Computed values

Sr<sub>2</sub>AlNbO<sub>6</sub> in Fm-3m, #225, +2% biaxial strain in the (001) plane
functional: DFT-HSE06
theoretical band-gap energy: 4.47 eV

Li<sub>2</sub>SnI<sub>6</sub> in R-3, #148
functional: vdW-DF3-opt2
remark: without LO-TO splitting
top zone-centre optical mode: 238 cm-1

MgHgO<sub>2</sub> in R-3m, #166, at 16 GPa
functional: r2SCAN+D3(BJ)
theoretical direct band gap: 2.581 eV

ZrTi<sub>2</sub>O<sub>6</sub> in Cm, #8
functional: r2SCAN+D3(BJ)
V/N: 11.5 A^3/atom

CaTiN<sub>2</sub> in Pmmn, #59
functional: RS-DDH
theoretical band-gap energy: 1.45 eV

AsS<sub>2</sub> in C2/m, #12
functional: HSE06+D3(BJ)
min. optical phonon freq. at Γ (imag. as negative): -137.5 cm-1

In<sub>4</sub>AlN<sub>5</sub> in I-4m2, #119
functional: DFT-HSE06
theoretical direct band gap: 1.047 eV

La<sub>2</sub>Ir<sub>2</sub>Cu in Immm, #71
functional: DFT (LDA)
density of electronic states g(E) within roughly 0.2 eV on either side of the Fermi level: 0.625 states/eV per atom

EuAg<sub>3</sub>Ga in I4mm, #107
functional: DFT-PBEsol
V/N: 20.6 A^3/atom

KNaTeBr6 in P312
functional: DFT-r2SCAN
enthalpy of formation: -1.19 eV/atom

HfNbFe in Imma
functional: DFT (LDA)
remark: doubtful: it includes the strain energy of another functional's geometry
enthalpy of formation: -0.17 eV/atom

Lu<sub>2</sub>N in R-3m, #166
functional: DFT-r2SCAN
theoretical band-gap energy: 0.00 eV